First-principles data

| formula | symmetry | case | theory | computed Eg [eV] |
|---|---|---|---|---|
| Ta4W | I4/m | - | DFT-r2SCAN | 0.00 |
| Au2CuSn | Fm-3m | at 4 GPa | rev-vdW-DF2 | 0.00 |